Calculated properties

formula & space group & theory & result \\
\hline
C₁₂H₁₁ClFeO & #4 & r2SCAN+rVV10 & occupation n_3d per Fe atom 6.7; iron 3d band centre (filled states only, valence band top at zero) -0.59 eV; occupation n_1s per H atom 0.7; hydrogen 1s band centre (filled states only, valence band top at zero) -6.83 eV; occupation n_2p per C atom 2.8; carbon 2p band centre (filled states only, valence band top at zero) -5.35 eV \\
MgHf₂TiN₄ & #74 & r2SCAN & imaginary part of the interband dielectric function at 3 eV 3.4; imaginary part of the interband dielectric function at 5 eV 4.8 \\
CoNi₃P₂ & #72 & r2SCAN & maximum ρλ over the transport axes 27.0 ×10⁻¹⁶ Ω m² \\
Ba₂Ag₂SeS₂ & #12 & r2SCAN+rVV10 & distance between the nearest silver and sulfur atoms 2.53 Å; distance between the nearest silver and selenium atoms 2.70 Å; distance between the nearest barium and sulfur atoms 3.09 Å \\
RbKSiSe₃ & #12 & HSE06 & calculated band-gap energy 2.84 eV \\
Eu₃Pt₇B₂ & #166 & r2SCAN & incompressibility 153 GPa \\
Ho₅Ga₃ & #130 & r2SCAN & total moment (4f moments not included) 0.00 μB per formula unit \\
Mn₂Ni₃Rh₃ & #47 & r2SCAN & calculated band-gap energy 0.00 eV \\
Mg₃Al₂N₄ & #15 & r2SCAN & me* (DOS) 0.30 m₀; conduction band effective density of states Nc at 300 K 4e+18 cm^-3; E_CB2 − E_CB1 1.54 eV; hole mass 1.6 m₀; hole density-of-states effective mass 4.6 m₀; valence band effective density of states Nv at 300 K 2.5e+20 cm^-3 \\
LaY₃Ga₄ & #123 & r2SCAN & orbital-resolved DOS at EF for La 5d (eV⁻¹ per La atom) 0.52; orbital-resolved DOS at EF for La 4f (eV⁻¹ per La atom) 0.12; orbital-resolved DOS at EF for Y 4d (eV⁻¹ per Y atom) 0.48; orbital-resolved DOS at EF for Ga 4s (eV⁻¹ per Ga atom) 0.063; orbital-resolved DOS at EF for Ga 4p (eV⁻¹ per Ga atom) 0.27 \\
SrSb₅ & #12 & r2SCAN+rVV10 & hyperbolic bandwidth 0.00 eV; average interband ε₂ between 800 and 2500 nm 54 \\
C₁₄H₂₀Cl₂N₂Na₂O₇S₂ & #5 & r2SCAN+rVV10 & electron band mass 7.00 m₀ \\
WAl₃ & #12 & r2SCAN & imaginary part of the interband dielectric function at 0.5 eV 11; imaginary part of the interband dielectric function at 0.75 eV 12; imaginary part of the interband dielectric function at 1 eV 14; imaginary part of the interband dielectric function at 1.25 eV 15; imaginary part of the interband dielectric function at 1.5 eV 18; imaginary part of the interband dielectric function at 2 eV 18 \\
Ca₂Au₂InAl₃ & #8 & r2SCAN & shear modulus 44.3 GPa; Young modulus 110 GPa; Poisson's coefficient ν 0.24; ρ 6.67 g/cc; B 70.0 GPa; Ranganathan–Ostoja-Starzewski anisotropy index 0.56 \\
ordered SrMg₀.₅Zn₃.₅ & #115 & r2SCAN & elastic constant C11 74.0 GPa; elastic constant C12 33.2 GPa; elastic constant C13 42.3 GPa; elastic constant C33 73.6 GPa; elastic constant C44 30.9 GPa; elastic constant C66 23.0 GPa \\
SrAl₃ & #194 & r2SCAN & CIE 1976 lightness 84; CIELAB a* 0.00; CIELAB b* (+ yellow, − blue) 0.00; CIELAB chroma 0.00 \\
Ba₂Co₂ClF₇ & #11 & r2SCAN+U & B/G 2.27; longitudinal sound velocity 4.56 km/s; transverse elastic wave velocity vt 2.40 km/s; Debye velocity 2.69 km/s; Debye temperature 318 K; minimum lattice thermal conductivity κ_min 0.82 W m-1 K-1 \\
Cd₃AsCl₃ & #62 & r2SCAN+SOC & magnitude of the valence-band spin splitting 0.00 meV; valence-band spin-splitting coefficient α 0.00 eV Å; magnitude of the conduction-band spin splitting 0.00 meV; CB spin-splitting coefficient α 0.00 eV Å \\
lithium borohydride monoammoniate & #62 & r2SCAN+rVV10 & bandgap pressure coefficient αP 119 meV/GPa; calculated band gap volume deformation potential -1.51 eV; calculated volume deformation potential of the minimum direct band gap -1.51 eV; B 12.7 GPa \\
YAg2F6 & C2/m & r2SCAN & conduction-band effective mass 2° off the bc-plane normal 7.3 m₀ \\
Tl₂PbHgBr₄ & #12 & r2SCAN+rVV10 shifted to the HSE06 gap & long-wavelength index of refraction 2.41; high-frequency relative permittivity 5.81; optical constant n at 589 nm 2.60; birefringence in the long-wavelength limit 0.139; double refraction for 589 nm light 0.204; threshold energy for direct absorption of 1 per micrometer 2.76 eV \\
TiAgZn₆ & #38 & r2SCAN & Zn–Zn nearest-neighbor distance 2.60 Å; distance between the nearest silver and zinc atoms 2.71 Å; distance between the nearest titanium and zinc atoms 2.72 Å \\
Ba2LaAg3O6 & P4/mmm & r2SCAN & distance between the nearest silver and oxygen atoms 2.02 Å; distance between the nearest lanthanum and oxygen atoms 2.57 Å; distance between the nearest barium and oxygen atoms 2.95 Å \\
Chevrel phase CeMo₆S₈ & - & r2SCAN & zz component of the Mo electric-field-gradient tensor in its principal axis system 3.22 ×10²¹ V/m²; asymmetry parameter of the electric field gradient at Mo 0.98; magnitude of the Mo quadrupole coupling constant 1.71 MHz; highest Mo NQR frequency 0.454 MHz \\